Calculated properties

otherwise H-passivated Ge(001)-2×1 surface, reaction GeH3SiH3(g) → GeH2SiH3* + H* (dissociative adsorption) at the two atoms of one dimer (bare Ge and bare Ge), A = 2.56 nm² per surface cell | HSE06-D3(BJ)//r2SCAN+rVV10 with a ωB97M-V cluster correction (remark: not checked against measurements) | adsorption energy before reaction (negative if bound): -0.66 eV | reaction energy relative to the separated reactants: -2.16 eV
α-cristobalite SiO₂(101) with a single-silanol density of 4.9 nm⁻², reaction In-O-H* + SiH3(NiPr2) → In-O-SiH3* + HNiPr2 (next cycle's ligand exchange; following O-H* + InMe3 → O-InMe2* + CH4 and then O-InMe2* + H2O → O-InMe(OH)* + CH4 and then O-InMe(OH)* + H2O → O-In(OH)2* + CH4; the grafted In is bonded to one O and one OH of the surface), in-plane supercell area of 1.63 nm² | rev-vdW-DF2//r2SCAN+rVV10 (remark: not checked against measurements; the starting surface has a lower form) | reactant adsorption energy (negative if bound): -0.51 eV